Calculated properties

[r²SCAN+rVV10] ordered Mg0.25Cd0.75Cl2 [P-3m1, No. 164]: density ρ = 3.71 g/cm^3, energy relative to competing phases = 7 meV per atom, energy of cohesion = 2.98 eV atom⁻¹
[r²SCAN+rVV10] ThSiTe [Imm2, No. 44]: density ρ = 8.05 g/cm^3, energy of cohesion = 5.64 eV atom⁻¹, electronic DOS g(E_F) = 0.05 per eV per atom [measured: ThSiTe (tetragonal, P4/nmm): density = 7.97 g/cm³ (powder, directly measured)]
[DFT-r2SCAN] DyHfGa6 [Fm-3m]: density ρ = 8.87 g/cm^3, energy relative to competing phases = 37 meV per atom, electronic DOS g(E_F) = 0.20 per eV per atom
[DFT-r2SCAN] LaTi3SnSb3 [P3m1]: density ρ = 6.30 g/cm^3, energy relative to competing phases = 142 meV per atom, energy of cohesion = 4.23 eV atom⁻¹, electronic DOS g(E_F) = 0.52 per eV per atom
[DFT-r2SCAN] WLi2O4 [I-42d, No. 122]: density ρ = 4.95 g/cm^3, energy relative to competing phases = 18 meV per atom, energy of cohesion = 5.62 eV atom⁻¹
[DFT-r2SCAN] IrRhMgSi2 [P4/nmm, No. 129]: density ρ = 7.97 g/cm^3, energy of cohesion = 5.45 eV atom⁻¹, electronic DOS g(E_F) = 0.315 per eV per atom
[DFT-r2SCAN] Ni2Co2As3Te2 [R3m, No. 160]: density ρ = 7.53 g/cm^3, energy of cohesion = 3.76 eV atom⁻¹, electronic DOS g(E_F) = 0.58 per eV per atom
[r²SCAN+rVV10] AlAgGeSe4 [I-4, No. 82]: density ρ = 4.88 g/cm^3, energy relative to competing phases = 3 meV per atom, energy of cohesion = 3.64 eV atom⁻¹
[r²SCAN+rVV10] Cs2S [Fm-3m, No. 225]: density ρ = 3.76 g/cm^3, energy relative to competing phases = 15 meV per atom, energy of cohesion = 2.81 eV atom⁻¹ [measured: Cs2S (Pnma): density = 4.19 g/cm³ (direct density measurement), cohesive energy = 191 kcal/mol, or 2.76 eV per atom (298 K)]
[r²SCAN+rVV10] La2In [P63/mmc], no spin: density ρ = 6.76 g/cm^3, energy of cohesion = 4.18 eV atom⁻¹, electronic DOS g(E_F) = 1.256 per eV per atom
[DFT-PBEsol] Ni3Sc2TbSb3 [I-4m2, No. 119]: density ρ = 7.64 g/cm^3
[DFT-r2SCAN] Rh3Ti6La [Cmcm, No. 63]: density ρ = 6.83 g/cm^3, energy of cohesion = 5.40 eV atom⁻¹, electronic DOS g(E_F) = 0.717 per eV per atom
[DFT-r2SCAN] CoTiGe [Pnma, No. 62]: density ρ = 7.25 g/cm^3, energy relative to competing phases = 8 meV per atom, energy of cohesion = 5.00 eV atom⁻¹, electronic DOS g(E_F) = 0.49 per eV per atom
[DFT-r2SCAN] Cu2TiP2 [P-3m1, No. 164]: density ρ = 5.53 g/cm^3, energy relative to competing phases = -4 meV per atom, energy of cohesion = 4.46 eV atom⁻¹, electronic DOS g(E_F) = 0.18 per eV per atom
[DFT-r2SCAN] Ru2B [P63/mmc]: density ρ = 10.45 g/cm^3, energy relative to competing phases = 60 meV per atom, energy of cohesion = 6.44 eV atom⁻¹, electronic DOS g(E_F) = 0.46 per eV per atom
[DFT-r2SCAN] Li2TeO4 [C2/c, No. 15]: density ρ = 4.53 g/cm^3, energy relative to competing phases = -55 meV per atom, energy of cohesion = 4.08 eV atom⁻¹ [measured: Li2TeO4 (tetragonal, distorted inverse spinel, P4122): density = 4.48 g/cm³ (measured density)]
[DFT-r2SCAN] Na2SeO4 [Fddd, No. 70]: density ρ = 3.26 g/cm^3, energy relative to competing phases = -135 meV per atom, energy of cohesion = 3.78 eV atom⁻¹ [measured: density = 3.213 g/cm³ (orthorhombic)]
[DFT-r2SCAN] NbNi3 [Pmmn]: density ρ = 9.28 g/cm^3, energy of cohesion = 5.38 eV atom⁻¹, electronic DOS g(E_F) = 0.63 per eV per atom
[r²SCAN+rVV10] InZn2AgS4 [I-4, No. 82]: density ρ = 4.63 g/cm^3, energy relative to competing phases = 11 meV per atom, energy of cohesion = 3.44 eV atom⁻¹
[DFT-r2SCAN] AlWB MAB phase: density ρ = 10.65 g/cm^3, energy relative to competing phases = -19 meV per atom, energy of cohesion = 6.24 eV atom⁻¹, electronic DOS g(E_F) = 0.19 per eV per atom
[DFT-r2SCAN] OsNdSi3 [I4mm, No. 107]: density ρ = 7.78 g/cm^3, energy relative to competing phases = 16 meV per atom, electronic DOS g(E_F) = 0.34 per eV per atom
[DFT-r2SCAN] AlLiS2 [P3m1, No. 156]: density ρ = 2.06 g/cm^3, energy relative to competing phases = 159 meV per atom, energy of cohesion = 4.09 eV atom⁻¹
[DFT-r2SCAN] Ti4B8H [Fmm2], no spin: density ρ = 4.45 g/cm^3, energy of cohesion = 6.33 eV atom⁻¹, electronic DOS g(E_F) = 0.211 per eV per atom
[DFT-r2SCAN] SnAu2Cs [Cmcm, No. 63]: density ρ = 7.49 g/cm^3, energy relative to competing phases = 112 meV per atom, energy of cohesion = 2.96 eV atom⁻¹, electronic DOS g(E_F) = 0.31 per eV per atom
[DFT-r2SCAN] InCo4Ce [R3m, No. 160]: density ρ = 8.91 g/cm^3, energy relative to competing phases = 171 meV per atom, energy of cohesion = 4.26 eV atom⁻¹, electronic DOS g(E_F) = 0.44 per eV per atom
[r²SCAN+rVV10] Ag7Pt2 [P-3m1, No. 164]: density ρ = 12.95 g/cm^3, energy relative to competing phases = 5 meV per atom, energy of cohesion = 3.86 eV atom⁻¹, electronic DOS g(E_F) = 0.31 per eV per atom
[DFT-r2SCAN] CoPrGe [P4/nmm, No. 129], non-spin-polarized: density ρ = 7.55 g/cm^3, electronic DOS g(E_F) = 0.771 per eV per atom
[DFT-PBE] AlPt2Li [Fm-3m, No. 225]: density ρ = 12.94 g/cm^3, energy relative to competing phases = -111 meV per atom, energy of cohesion = 4.97 eV atom⁻¹, electronic DOS g(E_F) = 0.52 per eV per atom
[DFT-r2SCAN] IrMnBa2Si2 [P-4m2, No. 115]: density ρ = 5.68 g/cm^3, energy of cohesion = 4.56 eV atom⁻¹, electronic DOS g(E_F) = 0.38 per eV per atom
[DFT-r2SCAN] Cd2P2O7 [P41212, No. 92]: density ρ = 5.14 g/cm^3, energy relative to competing phases = 42 meV per atom, energy of cohesion = 4.70 eV atom⁻¹ [measured: Cd2P2O7 (P-1): density = 4.965 g/cm³]
[DFT-r2SCAN] CoDySi3 [I4mm, No. 107]: density ρ = 6.60 g/cm^3, energy relative to competing phases = -3 meV per atom, electronic DOS g(E_F) = 0.29 per eV per atom
[DFT-r2SCAN] Gd2MgNi2 [P4/mbm]: density ρ = 7.41 g/cm^3, electronic DOS g(E_F) = 0.72 per eV per atom